Relaxed structures from a DFT study of Fe on Mg's site in MgZnSe2 (P-4m2)

They can include metastable forms and reference structures, such as a clean host or a free molecule. Learned potentials proposed many of the starting structures, and made any amorphous part.

A periodic cell (FeMg11Se24Zn12, atomic moments summing to 3.7 μB), relaxed in r2SCAN+rVV10:
48
Lattice="-4.0806 -8.1612 -5.8158 4.0806 -8.1612 5.8158 -8.1612 4.0806 5.8158" pbc="T T T"
Zn -6.118 -6.129 -2.918
Se -2.043 -12.23 -1.535
Se -6.125 -8.162 -1.526
Se -2.043 -8.159 -1.515
Se -6.144 -4.089 -1.535
Se -2.06 -4.095 -1.538
Mg -4.081 -12.236 -0.004
Mg -4.089 -8.17 0.008
Mg -8.193 -4.089 -0.006
Mg -4.102 -4.09 -0.007
Mg -0.012 -4.057 -0.011
Se -0.005 -14.349 1.49
Se -4.085 -10.209 1.542
Se 0.007 -10.212 1.529
Se -8.158 -6.125 1.522
Se -4.078 -6.125 1.527
Se 0.013 -6.106 1.523
Se -8.161 -2.044 1.513
Se -4.087 -2.044 1.512
Se -0.002 -1.972 1.491
Zn -6.125 -10.205 2.927
Zn -2.033 -10.205 2.906
Zn -10.201 -6.102 2.897
Zn -6.118 -6.124 2.909
Zn -2.03 -6.121 2.898
Zn -10.205 -2.056 2.889
Zn -6.123 -2.046 2.899
Zn -2.043 -2.025 2.888
Se -6.197 -12.245 4.318
Se -6.109 -8.159 4.297
Se -2.003 -8.16 4.283
Se 2.109 -8.16 4.311
Se -6.12 -4.082 4.286
Se -2.028 -4.071 4.268
Se -6.129 -0.004 4.283
Mg -8.158 -8.18 5.811
Mg -4.052 -8.163 5.805
Mg 0.034 -8.153 5.822
Fe 4.076 -8.161 5.814
Mg -8.156 -4.08 5.82
Mg -4.069 -4.075 5.8
Mg -4.088 -0.003 5.811
Se -4.08 -6.12 7.326
Se -0.009 -6.109 7.347
Se -4.07 -2.042 7.338
Zn -6.109 -6.123 8.726
Zn -2.056 -6.118 8.728
Zn -6.107 -2.04 8.725

A periodic cell (FeMg11Se24Zn12, charge +2, atomic moments summing to 3.7 μB), relaxed in r2SCAN+rVV10:
48
Lattice="-4.0806 -8.1612 -5.8158 4.0806 -8.1612 5.8158 -8.1612 4.0806 5.8158" pbc="T T T"
Zn -6.194 -6.146 -2.883
Se -2.088 -4.103 -1.555
Se -2.056 -12.205 -1.531
Se -6.117 -8.166 -1.527
Se -2.05 -8.167 -1.503
Se -6.156 -4.104 -1.547
Mg -4.103 -12.208 0.002
Mg -4.097 -8.184 0.041
Mg -8.173 -4.106 0.021
Mg -4.125 -4.112 0.002
Se 0.015 -1.924 1.447
Se -0.028 -14.402 1.467
Se -8.141 -6.148 1.529
Se -4.076 -6.134 1.537
Se 0.03 -6.091 1.536
Se -8.166 -2.043 1.507
Se -4.088 -2.044 1.488
Se -4.092 -10.22 1.585
Se 0.005 -10.207 1.558
Zn -6.145 -10.152 2.903
Zn -2.037 -10.197 2.94
Zn -10.135 -6.086 2.912
Zn -6.103 -6.131 2.915
Zn -2.031 -6.109 2.888
Zn -10.153 -2.085 2.914
Zn -6.122 -2.069 2.885
Zn -2.098 -1.997 2.892
Se -2.008 -4.045 4.227
Se -6.103 -8.168 4.32
Se -1.976 -8.139 4.274
Se 2.157 -8.143 4.348
Se -6.124 -4.087 4.278
Se -6.125 -0.026 4.275
Se -6.247 -12.266 4.367
Mg -8.162 -8.153 5.796
Mg -4.023 -8.16 5.797
Fe 4.072 -8.157 5.812
Mg 0.02 -8.136 5.848
Mg -8.144 -4.077 5.823
Mg -4.055 -4.067 5.757
Mg -8.181 -0.001 5.756
Mg -4.086 -0.015 5.803
Se -4.073 -6.101 7.32
Se -4.069 -2.056 7.343
Se -0.033 -6.086 7.35
Zn -6.088 -6.169 8.685
Zn -2.069 -6.182 8.704
Zn -6.089 -1.968 8.697

A periodic cell (FeMg11Se24Zn12, charge +4, atomic moments summing to 2.3 μB), relaxed in r2SCAN+rVV10:
48
Lattice="-4.0806 -8.1612 -5.8158 4.0806 -8.1612 5.8158 -8.1612 4.0806 5.8158" pbc="T T T"
Zn -6.189 -6.154 -2.901
Se -6.155 -4.113 -1.553
Se -2.073 -4.131 -1.557
Se -2.072 -12.208 -1.533
Se -6.104 -8.178 -1.549
Se -2.043 -8.175 -1.515
Mg -4.111 -12.194 0
Mg -0.014 -12.244 -0.016
Mg -4.085 -8.187 0.013
Mg -8.185 -4.092 0.008
Mg -4.113 -4.125 -0.025
Se 0.007 -1.904 1.442
Se -0.015 -14.431 1.461
Se -8.15 -6.141 1.524
Se -4.095 -2.057 1.497
Se -8.159 -2.037 1.507
Se -4.091 -10.203 1.613
Se 0.008 -10.218 1.568
Se -4.078 -6.141 1.564
Se 0.032 -6.1 1.551
Zn -2.026 -10.197 2.936
Zn -6.153 -10.123 2.909
Zn -10.137 -6.089 2.912
Zn -6.119 -6.116 2.915
Zn -2.02 -6.115 2.885
Zn -10.147 -2.103 2.902
Zn -6.123 -2.05 2.889
Zn -2.09 -2.018 2.869
Se -2.025 -4.048 4.23
Se 2.192 -8.162 4.343
Se -6.111 -8.142 4.32
Se -1.966 -8.144 4.284
Se -6.134 -4.073 4.269
Se -6.117 -0.013 4.277
Se -6.281 -12.235 4.362
Fe 4.068 -8.162 5.812
Mg -4.025 -8.145 5.798
Mg 0.053 -8.131 5.844
Mg -8.146 -4.085 5.833
Mg -4.073 -4.067 5.768
Mg -8.176 -0.003 5.765
Mg -4.075 -0.014 5.794
Se -4.077 -6.091 7.341
Se -0.038 -6.075 7.367
Se -4.07 -2.05 7.356
Zn -6.097 -6.206 8.687
Zn -2.083 -6.166 8.719
Zn -6.089 -1.969 8.704

A periodic cell (FeMg11Se24Zn12, charge +4, atomic moments summing to 3.7 μB), relaxed in r2SCAN+rVV10:
48
Lattice="-4.0806 -8.1612 -5.8158 4.0806 -8.1612 5.8158 -8.1612 4.0806 5.8158" pbc="T T T"
Zn -6.182 -6.159 -2.89
Se -2.079 -4.123 -1.551
Se -2.06 -12.197 -1.529
Se -6.101 -8.18 -1.538
Se -2.043 -8.16 -1.504
Se -6.169 -4.121 -1.541
Mg -4.105 -12.195 -0.004
Mg -0.006 -12.249 -0.01
Mg -4.082 -8.192 0.026
Mg 0.016 -8.166 0.027
Mg -8.209 -4.1 0.011
Mg -4.121 -4.125 -0.019
Se 0.001 -1.89 1.448
Se -0.012 -14.442 1.465
Se -8.158 -6.145 1.524
Se 0.033 -6.086 1.545
Se -4.097 -2.054 1.5
Se -8.171 -2.04 1.496
Se -4.089 -10.212 1.633
Se 0.016 -10.223 1.574
Se -4.073 -6.14 1.572
Zn -2.015 -10.201 2.945
Zn -6.169 -10.123 2.911
Zn -10.124 -6.067 2.932
Zn -6.121 -6.121 2.912
Zn -2.013 -6.117 2.891
Zn -10.13 -2.089 2.92
Zn -6.139 -2.063 2.881
Zn -2.105 -2.016 2.882
Se -2.022 -4.045 4.236
Se -6.294 -12.253 4.344
Se 2.211 -8.154 4.328
Se -6.111 -8.145 4.317
Se -1.943 -8.145 4.29
Se -6.144 -4.078 4.265
Se -6.131 -0.021 4.263
Mg -4.018 -8.154 5.783
Fe 4.069 -8.161 5.811
Mg 0.08 -8.13 5.846
Mg -4.079 -4.064 5.754
Mg -8.181 0.012 5.764
Mg -4.089 -0.01 5.784
Se -4.083 -6.097 7.315
Se -4.072 -2.047 7.343
Se -0.028 -6.078 7.374
Zn -6.079 -6.217 8.681
Zn -2.097 -6.195 8.683
Zn -6.087 -1.932 8.68

A periodic cell (FeMg11Se24Zn12, charge -2, atomic moments summing to 2.3 μB), relaxed in r2SCAN+rVV10:
48
Lattice="-4.0806 -8.1612 -5.8158 4.0806 -8.1612 5.8158 -8.1612 4.0806 5.8158" pbc="T T T"
Zn -2.108 -10.202 -2.937
Zn -6.047 -6.116 -2.94
Zn -2.108 -6.11 -2.933
Se -2.042 -12.251 -1.546
Se -6.116 -8.158 -1.518
Se -2.048 -8.159 -1.526
Se -6.124 -4.08 -1.516
Se -2.056 -4.066 -1.535
Mg -4.059 -12.258 -0.001
Mg -0.005 -12.277 -0.004
Mg -4.078 -8.174 0
Mg -0.012 -8.164 -0.008
Mg -8.2 -4.08 -0.018
Mg -4.079 -4.07 0.001
Mg -0.016 -4.041 -0.001
Se 0.001 -14.354 1.44
Se -0.005 -1.961 1.44
Se -4.077 -10.215 1.527
Se 0.002 -10.208 1.509
Se -8.173 -6.119 1.518
Se -4.082 -6.125 1.52
Se -0.006 -6.116 1.503
Se -8.171 -2.044 1.524
Se -4.079 -2.04 1.536
Zn -6.132 -10.268 2.924
Zn -2.027 -10.206 2.904
Zn 2.045 -10.138 2.93
Zn 2.036 -6.181 2.926
Zn -6.135 -6.13 2.9
Zn -2.03 -6.127 2.905
Zn -6.131 -2.032 2.906
Zn -1.975 -2.028 2.875
Se -6.114 -8.172 4.286
Se -2.017 -8.164 4.302
Se -6.118 -4.085 4.295
Se -2.02 -4.08 4.284
Se -6.126 0.006 4.293
Se -6.204 -12.241 4.361
Se 2.109 -8.158 4.353
Mg -4.073 -8.168 5.814
Mg 0.051 -8.156 5.821
Fe 4.074 -8.161 5.81
Mg -4.063 -4.085 5.808
Mg -4.083 0.002 5.811
Se -4.073 -6.122 7.325
Se -4.084 -2.045 7.321
Se 0.012 -6.118 7.357
Zn -2.038 -6.062 8.749

A periodic cell (FeMg11Se24Zn12, charge -1, atomic moments summing to 2.8 μB), relaxed in r2SCAN+rVV10:
48
Lattice="-4.0806 -8.1612 -5.8158 4.0806 -8.1612 5.8158 -8.1612 4.0806 5.8158" pbc="T T T"
Zn -6.076 -6.124 -2.95
Zn -2.095 -10.203 -2.941
Zn -2.096 -6.12 -2.942
Se -2.037 -12.239 -1.537
Se -6.125 -8.163 -1.53
Se -2.041 -8.162 -1.528
Se -6.133 -4.086 -1.53
Se -2.05 -4.081 -1.536
Mg 0.002 -12.28 0.008
Mg -4.068 -12.249 -0.004
Mg -4.085 -8.171 -0.008
Mg -0.005 -8.162 0
Mg -8.204 -4.085 -0.021
Mg -4.087 -4.074 -0.009
Mg -0.008 -4.039 0.005
Se -0.004 -14.35 1.464
Se -4.083 -10.208 1.531
Se 0.007 -10.209 1.523
Se -8.166 -6.12 1.526
Se -4.076 -6.123 1.521
Se 0.009 -6.112 1.519
Se -8.17 -2.047 1.524
Se -4.082 -2.041 1.527
Se -0.004 -1.968 1.463
Zn -6.13 -10.25 2.937
Zn -2.031 -10.206 2.904
Zn 2.049 -10.154 2.939
Zn 2.05 -6.162 2.937
Zn -6.124 -6.127 2.903
Zn -2.026 -6.124 2.902
Zn -6.128 -2.036 2.901
Zn -1.992 -2.035 2.869
Se -6.193 -12.241 4.341
Se -6.114 -8.164 4.286
Se -2.02 -8.163 4.292
Se 2.109 -8.157 4.336
Se -6.119 -4.083 4.289
Se -2.032 -4.079 4.281
Se -6.127 0.005 4.281
Mg -4.072 -8.167 5.815
Mg 0.05 -8.158 5.809
Mg -4.071 -4.082 5.815
Mg -4.087 0.003 5.809
Se -4.078 -6.125 7.334
Se -0.003 -6.118 7.345
Se -4.079 -2.038 7.332
Zn -2.04 -6.068 8.747
Fe -4.08 -4.081 11.63

A periodic cell (FeMg11Se24Zn12, charge +1, atomic moments summing to 4.4 μB), relaxed in r2SCAN+rVV10:
48
Lattice="-4.0806 -8.1612 -5.8158 4.0806 -8.1612 5.8158 -8.1612 4.0806 5.8158" pbc="T T T"
Zn -6.165 -6.145 -2.904
Se -2.054 -12.209 -1.533
Se -6.114 -8.167 -1.53
Se -2.05 -8.164 -1.513
Se -6.145 -4.101 -1.548
Se -2.073 -4.111 -1.545
Mg -4.094 -12.216 0
Mg -4.091 -8.176 0.027
Mg -8.168 -4.094 0.014
Mg -4.112 -4.103 -0.004
Se -0.002 -1.949 1.445
Se -0.012 -14.375 1.458
Se 0.012 -10.206 1.548
Se -8.153 -6.135 1.519
Se -4.076 -6.128 1.531
Se 0.025 -6.11 1.537
Se -8.155 -2.039 1.506
Se -4.086 -2.048 1.503
Se -4.093 -10.212 1.566
Zn -6.143 -10.163 2.91
Zn -2.036 -10.2 2.92
Zn -10.168 -6.087 2.9
Zn -6.111 -6.123 2.91
Zn -2.031 -6.119 2.895
Zn -10.166 -2.075 2.899
Zn -6.12 -2.056 2.896
Zn -2.072 -2.018 2.893
Se -2.018 -4.06 4.249
Se -6.105 -8.156 4.306
Se -1.991 -8.153 4.283
Se 2.137 -8.158 4.347
Se -6.123 -4.083 4.282
Se -6.122 -0.016 4.287
Se -6.227 -12.245 4.354
Mg -4.041 -8.156 5.803
Fe 4.075 -8.159 5.81
Mg -8.158 -8.148 5.796
Mg 0.012 -8.145 5.848
Mg -8.15 -4.08 5.82
Mg -4.065 -4.071 5.775
Mg -8.175 -0.012 5.78
Mg -4.081 -0.01 5.808
Se -4.078 -6.105 7.323
Se -4.073 -2.051 7.336
Se -0.031 -6.091 7.353
Zn -6.094 -6.162 8.708
Zn -2.076 -6.163 8.72
Zn -6.091 -1.992 8.713

A periodic cell (FeMg11Se24Zn12, charge +3, atomic moments summing to 3 μB), relaxed in r2SCAN+rVV10:
48
Lattice="-4.0806 -8.1612 -5.8158 4.0806 -8.1612 5.8158 -8.1612 4.0806 5.8158" pbc="T T T"
Zn -6.202 -6.155 -2.874
Se -2.083 -4.126 -1.555
Se -2.065 -12.205 -1.53
Se -6.107 -8.173 -1.536
Se -2.053 -8.165 -1.505
Se -6.164 -4.112 -1.545
Mg -0.007 -12.253 -0.011
Mg -4.113 -12.204 0.011
Mg -4.095 -8.188 0.045
Mg 0.014 -8.167 0.019
Mg -8.191 -4.097 0.017
Mg -4.123 -4.119 0
Se -0.005 -1.899 1.444
Se -0.019 -14.435 1.461
Se -8.156 -6.141 1.532
Se -4.074 -6.137 1.543
Se 0.035 -6.09 1.536
Se -8.164 -2.036 1.503
Se -4.092 -2.048 1.486
Se -4.089 -10.218 1.597
Se 0.014 -10.223 1.563
Zn -2.029 -10.207 2.946
Zn -6.141 -10.111 2.902
Zn -10.135 -6.077 2.929
Zn -6.102 -6.111 2.914
Zn -2.024 -6.111 2.892
Zn -10.141 -2.097 2.912
Zn -6.12 -2.059 2.886
Zn -2.115 -2.01 2.907
Se -2.018 -4.052 4.229
Se 2.195 -8.157 4.331
Se -6.109 -8.145 4.322
Se -1.953 -8.146 4.269
Se -6.134 -4.073 4.276
Se -6.127 -0.015 4.275
Se -6.282 -12.253 4.353
Mg -4.009 -8.153 5.785
Mg -4.062 -4.062 5.761
Mg -8.185 0.012 5.763
Mg -4.081 -0.008 5.796
Mg 0.054 -8.134 5.852
Se -4.08 -6.099 7.316
Se -4.063 -2.047 7.349
Se -0.032 -6.086 7.352
Zn -6.081 -6.21 8.682
Zn -2.084 -6.2 8.682
Zn -6.083 -1.945 8.684
Fe -4.087 -4.081 11.621

A periodic cell (FeMg23Se48Zn24, atomic moments summing to 3.7 μB), relaxed in r2SCAN+rVV10:
96
Lattice="0 8.1612 11.6317 8.1612 -12.2419 0 8.1612 12.2419 0" pbc="T T T"
Mg 8.161 -8.202 0.004
Mg 4.076 -4.078 0.001
Mg 8.157 -4.089 0.006
Mg 12.237 -4.077 0.001
Mg 12.284 0.005 0
Fe 16.318 0.004 0.002
Mg 4.082 4.083 0.003
Mg 8.162 4.098 0.007
Mg 12.243 4.084 0.002
Mg 8.158 8.208 0.002
Se 8.161 -10.287 1.495
Se 8.161 -6.147 1.522
Se 4.077 -2.036 1.524
Se 8.161 -2.041 1.526
Se 12.246 -2.034 1.523
Se 4.078 2.039 1.524
Se 8.162 2.049 1.527
Se 12.245 2.042 1.525
Se 4.081 6.125 1.527
Se 12.243 6.125 1.526
Se 8.161 6.155 1.524
Se 8.161 10.293 1.491
Zn 6.122 -6.122 2.906
Zn 10.2 -6.123 2.906
Zn 6.118 -2.038 2.905
Zn 10.204 -2.039 2.905
Zn 2.033 2.027 2.894
Zn 6.119 2.041 2.907
Zn 10.204 2.044 2.909
Zn 14.29 2.03 2.898
Zn 6.121 6.127 2.908
Zn 10.202 6.129 2.906
Zn 6.13 10.218 2.891
Zn 10.193 10.217 2.892
Se 6.122 -4.079 4.288
Se 10.201 -4.081 4.288
Se 2.041 -0.002 4.293
Se 6.119 0 4.292
Se 10.203 0.001 4.29
Se 14.28 0.001 4.295
Se 2.033 4.072 4.277
Se 6.118 4.085 4.29
Se 10.202 4.089 4.291
Se 14.289 4.074 4.28
Se 6.126 8.175 4.28
Se 10.194 8.175 4.279
Mg 8.161 -4.079 5.819
Mg 4.081 -0.003 5.824
Mg 8.161 0.004 5.818
Mg 12.238 -0.005 5.824
Mg 0 4.08 5.814
Mg 4.071 4.088 5.816
Mg 8.159 4.088 5.819
Mg 12.248 4.088 5.816
Mg 4.083 8.167 5.814
Mg 8.16 8.169 5.815
Mg 12.237 8.168 5.812
Mg 8.161 12.241 5.82
Se 8.161 -6.122 7.343
Se 8.161 -2.037 7.343
Se 4.08 2.044 7.344
Se 8.161 2.044 7.344
Se 12.242 2.043 7.342
Se 8.163 6.131 7.346
Se 12.249 6.133 7.35
Se 8.161 14.284 7.344
Se 4.07 6.132 7.352
Se 4.073 10.195 7.36
Se 8.164 10.202 7.352
Se 12.254 10.197 7.358
Zn 6.135 -2.048 8.743
Zn 10.189 -2.047 8.743
Zn 6.121 2.04 8.726
Zn 10.202 2.04 8.726
Zn 2.027 6.13 8.741
Zn 6.119 6.122 8.725
Zn 10.205 6.125 8.729
Zn 14.292 6.128 8.737
Zn 6.121 10.2 8.732
Zn 10.207 10.202 8.733
Zn 6.121 14.285 8.725
Zn 10.201 14.285 8.726
Se 6.123 0 10.11
Se 10.201 0 10.112
Se 2.035 4.083 10.11
Se 6.119 4.081 10.108
Se 10.197 4.08 10.108
Se 14.281 4.085 10.11
Se 1.953 8.163 10.145
Se 6.1 8.159 10.115
Se 10.224 8.163 10.116
Se 14.369 8.16 10.141
Se 6.123 12.246 10.108
Se 10.203 12.247 10.11
Mg 4.04 8.162 11.63
Mg 8.162 8.165 11.629

A periodic cell (FeMg23Se48Zn24, charge -1, atomic moments summing to 2.8 μB), relaxed in r2SCAN+rVV10:
96
Lattice="0 8.1612 11.6317 8.1612 -12.2419 0 8.1612 12.2419 0" pbc="T T T"
Mg 8.159 -8.219 0.01
Mg 4.066 -4.07 0
Mg 8.157 -4.087 0
Mg 12.249 -4.071 0.002
Fe 0.001 0.003 0.002
Mg 4.066 4.071 0.001
Mg 8.159 4.09 0.002
Mg 12.252 4.073 0.001
Mg 8.158 8.222 0.009
Se 8.158 -10.278 1.473
Se 8.161 -6.135 1.515
Se 4.074 -2.038 1.53
Se 8.159 -2.041 1.521
Se 12.246 -2.037 1.532
Se 4.075 2.041 1.534
Se 8.16 2.045 1.527
Se 12.243 2.042 1.534
Se 4.08 6.12 1.525
Se 8.161 6.138 1.517
Se 12.24 6.122 1.524
Se 8.162 10.282 1.471
Zn 6.124 -6.124 2.908
Zn 10.197 -6.125 2.91
Zn 6.112 -2.038 2.899
Zn 10.206 -2.038 2.9
Zn 1.983 2.035 2.877
Zn 6.112 2.038 2.903
Zn 10.206 2.04 2.905
Zn 14.333 2.038 2.878
Zn 6.124 6.126 2.909
Zn 10.198 6.129 2.91
Zn 6.176 10.213 2.877
Zn 10.147 10.213 2.877
Se 6.12 -4.078 4.287
Se 10.198 -4.079 4.288
Se 2.041 0.002 4.295
Se 6.119 0 4.29
Se 10.197 0 4.29
Se 14.275 0.004 4.294
Se 2.038 4.078 4.289
Se 6.119 4.081 4.29
Se 10.2 4.083 4.29
Se 14.281 4.082 4.29
Se 6.119 8.166 4.289
Se 10.202 8.169 4.289
Mg 8.159 -8.151 5.816
Mg 8.158 -4.08 5.825
Mg 4.068 -0.003 5.813
Mg 8.157 -0.007 5.817
Mg 12.246 -0.003 5.812
Mg 4.071 4.087 5.816
Mg 8.159 4.084 5.817
Mg 12.246 4.086 5.817
Mg 4.083 8.165 5.818
Mg 8.159 8.165 5.813
Mg 12.238 8.165 5.82
Mg 8.158 12.244 5.806
Se 8.162 -6.124 7.338
Se 8.162 -2.034 7.336
Se 4.08 2.042 7.342
Se 8.16 2.041 7.338
Se 12.241 2.04 7.341
Se 4.077 6.122 7.344
Se 8.164 6.125 7.348
Se 12.246 6.121 7.343
Se 4.079 10.205 7.343
Se 8.162 10.203 7.349
Se 12.244 10.206 7.345
Se 8.159 14.283 7.342
Zn 6.12 2.034 8.726
Zn 10.201 2.034 8.726
Zn 6.115 6.127 8.724
Zn 10.211 6.126 8.729
Zn 6.115 10.195 8.726
Zn 10.208 10.197 8.729
Zn 6.12 14.289 8.729
Zn 10.199 14.292 8.728
Zn 6.13 -2.091 8.752
Zn 10.194 -2.09 8.753
Zn 2.033 6.178 8.755
Zn 14.292 6.179 8.755
Se 6.121 -0.004 10.097
Se 10.197 -0.002 10.098
Se 2.037 4.087 10.098
Se 6.115 4.082 10.105
Se 10.201 4.079 10.108
Se 14.281 4.089 10.097
Se 6.106 8.16 10.123
Se 10.215 8.161 10.122
Se 6.116 12.24 10.109
Se 10.203 12.245 10.109
Se 1.959 8.166 10.158
Se 14.361 8.166 10.161
Mg 4.018 8.164 11.622
Mg 8.161 8.165 11.63
Mg 12.301 8.164 11.625

A periodic cell (FeMg23Se48Zn24, charge +1, atomic moments summing to 4.4 μB), relaxed in r2SCAN+rVV10:
96
Lattice="0 8.1612 11.6317 8.1612 -12.2419 0 8.1612 12.2419 0" pbc="T T T"
Mg 8.156 -4.093 0.004
Mg 4.069 0.002 0.017
Mg 8.159 0.006 0.006
Mg 12.25 0.006 0.02
Fe 16.316 0.002 0.001
Mg 4.09 4.092 0.003
Mg 8.158 4.101 0.01
Mg 12.228 4.093 0.004
Se 8.156 -10.316 1.467
Se 8.16 -6.153 1.521
Se 4.085 -2.042 1.517
Se 8.16 -2.046 1.522
Se 12.234 -2.041 1.517
Se 4.085 2.045 1.52
Se 12.233 2.048 1.525
Se 8.158 2.054 1.531
Se 4.08 6.124 1.53
Se 12.24 6.125 1.532
Se 8.159 6.161 1.526
Se 8.158 10.316 1.46
Zn 6.121 -6.123 2.9
Zn 10.2 -6.124 2.899
Zn 6.13 -2.039 2.911
Zn 10.191 -2.039 2.912
Zn 2.075 2.013 2.906
Zn 6.125 2.044 2.921
Zn 10.189 2.046 2.925
Zn 14.24 2.016 2.917
Zn 6.119 6.127 2.906
Zn 10.2 6.128 2.905
Zn 6.083 10.228 2.903
Zn 10.236 10.23 2.903
Se 6.114 -4.085 4.284
Se 10.204 -4.086 4.283
Se 2.035 -0.003 4.301
Se 6.113 -0.003 4.293
Se 10.203 -0.003 4.295
Se 14.279 -0.004 4.303
Se 2.023 4.061 4.263
Se 6.109 4.093 4.294
Se 10.204 4.095 4.295
Se 14.292 4.065 4.268
Se 6.129 8.187 4.27
Se 10.186 8.189 4.267
Mg 8.159 -4.077 5.798
Mg 4.089 -0.005 5.836
Mg 8.158 0.01 5.812
Mg 12.225 -0.009 5.838
Mg 4.061 4.085 5.814
Mg 8.155 4.088 5.818
Mg 12.249 4.085 5.816
Mg 4.081 8.169 5.809
Mg 8.157 8.172 5.818
Mg 12.234 8.173 5.806
Mg 8.157 12.241 5.836
Mg 8.159 16.31 5.807
Se 8.16 -6.116 7.333
Se 8.162 -2.045 7.342
Se 4.075 2.046 7.344
Se 8.159 2.042 7.34
Se 12.244 2.045 7.344
Se 8.159 6.131 7.345
Se 8.16 14.289 7.345
Se 4.058 6.136 7.357
Se 12.255 6.14 7.354
Se 4.063 10.185 7.374
Se 8.161 10.201 7.356
Se 12.256 10.188 7.373
Zn 6.145 -1.998 8.726
Zn 10.177 -1.999 8.731
Zn 6.12 2.05 8.715
Zn 10.198 2.05 8.715
Zn 2.015 6.087 8.721
Zn 6.119 6.121 8.726
Zn 10.199 6.122 8.73
Zn 14.299 6.089 8.712
Zn 6.122 10.202 8.741
Zn 10.199 10.203 8.742
Zn 6.12 14.277 8.72
Zn 10.2 14.277 8.721
Se 6.113 0.008 10.116
Se 10.205 0.009 10.116
Se 2.041 4.081 10.113
Se 6.121 4.08 10.103
Se 10.193 4.08 10.104
Se 14.27 4.084 10.109
Se 6.099 8.159 10.115
Se 10.22 8.16 10.117
Se 6.123 12.248 10.109
Se 10.195 12.248 10.111
Se 1.922 8.162 10.177
Se 14.393 8.163 10.172
Mg 8.158 -0.016 11.615
Mg 4.089 4.073 11.63
Mg 12.224 4.075 11.63
Mg 8.154 16.34 11.609

A periodic cell (FeMg11Se24Zn12, charge +1, net moment 5 μB), relaxed in HSE06:
48
Lattice="-4.0806 -8.1612 -5.8158 4.0806 -8.1612 5.8158 -8.1612 4.0806 5.8158" pbc="T T T"
Zn -6.166 -6.145 -2.902
Se -2.054 -12.209 -1.528
Se -6.114 -8.167 -1.524
Se -2.051 -8.164 -1.507
Se -6.144 -4.101 -1.543
Se -2.073 -4.111 -1.539
Mg -4.095 -12.216 0
Mg -4.092 -8.176 0.027
Mg -8.167 -4.094 0.013
Mg -4.113 -4.103 -0.004
Se -0.003 -1.949 1.44
Se -0.013 -14.375 1.453
Se 0.01 -10.206 1.544
Se -8.154 -6.136 1.513
Se -4.075 -6.129 1.526
Se 0.024 -6.111 1.533
Se -8.156 -2.04 1.5
Se -4.085 -2.048 1.498
Se -4.092 -10.212 1.561
Zn -6.143 -10.162 2.909
Zn -2.037 -10.2 2.922
Zn -10.169 -6.088 2.9
Zn -6.111 -6.122 2.909
Zn -2.031 -6.119 2.898
Zn -10.167 -2.075 2.899
Zn -6.119 -2.055 2.895
Zn -2.072 -2.018 2.896
Se -6.104 -8.155 4.311
Se -1.991 -8.153 4.288
Se -6.123 -4.082 4.286
Se -2.017 -4.06 4.255
Se -6.122 -0.015 4.291
Se -6.226 -12.244 4.359
Se 2.137 -8.158 4.352
Mg -4.04 -8.156 5.802
Fe 4.076 -8.159 5.81
Mg -8.158 -8.148 5.796
Mg 0.011 -8.146 5.848
Mg -8.15 -4.08 5.82
Mg -4.064 -4.072 5.775
Mg -8.175 -0.012 5.78
Mg -4.08 -0.01 5.808
Se -4.079 -6.105 7.317
Se -0.03 -6.091 7.347
Se -4.074 -2.052 7.33
Zn -6.095 -6.162 8.708
Zn -2.076 -6.162 8.719
Zn -6.092 -1.992 8.713

A periodic cell (FeMg11Se24Zn12, net moment 4 μB), relaxed in HSE06:
48
Lattice="-4.0806 -8.1612 -5.8158 4.0806 -8.1612 5.8158 -8.1612 4.0806 5.8158" pbc="T T T"
Zn -6.121 -6.128 -2.919
Se -2.038 -12.234 -1.525
Se -6.126 -8.164 -1.522
Se -2.039 -8.163 -1.518
Se -6.138 -4.09 -1.525
Se -2.05 -4.088 -1.53
Mg -4.078 -12.238 -0.003
Mg -4.084 -8.168 0.002
Mg -8.19 -4.088 -0.007
Mg -4.091 -4.086 -0.007
Mg -0.009 -4.059 -0.008
Se -0.004 -14.333 1.495
Se -4.084 -10.205 1.53
Se 0.007 -10.213 1.516
Se -8.162 -6.122 1.519
Se -4.078 -6.124 1.52
Se 0.015 -6.108 1.514
Se -8.165 -2.045 1.511
Se -4.083 -2.041 1.512
Se 0 -1.989 1.49
Zn -6.128 -10.206 2.917
Zn -2.032 -10.204 2.907
Zn -10.206 -6.112 2.899
Zn -6.119 -6.123 2.908
Zn -2.028 -6.118 2.899
Zn -10.207 -2.05 2.896
Zn -6.125 -2.042 2.9
Zn -2.036 -2.031 2.891
Se -6.179 -12.244 4.314
Se -6.114 -8.163 4.298
Se -2.014 -8.158 4.292
Se 2.093 -8.162 4.306
Se -6.121 -4.08 4.293
Se -2.033 -4.072 4.283
Se -6.13 -0.002 4.29
Mg -8.158 -8.182 5.813
Mg -4.062 -8.164 5.807
Mg 0.033 -8.156 5.815
Fe 4.076 -8.16 5.812
Mg -8.157 -4.08 5.819
Mg -4.073 -4.078 5.806
Mg -4.09 0.001 5.811
Se -4.079 -6.122 7.324
Se -0.009 -6.116 7.335
Se -4.077 -2.039 7.329
Zn -6.113 -6.122 8.724
Zn -2.051 -6.118 8.726
Zn -6.109 -2.039 8.727
